First-principles data

Calculations on an O atom (bonded to 1 In, 1 Ga and 1 Zn at 1.94 to 2.19 Å) in underdense amorphous InGaZnO₄ of density 5.53 g/cm³ (pristine, quenched model 2) with LAK on r2SCAN geometries (remark: such values missed their lab check; a learned potential made the glass) yield a quadrupole coupling C_Q of ¹⁷O of -3.44 MHz.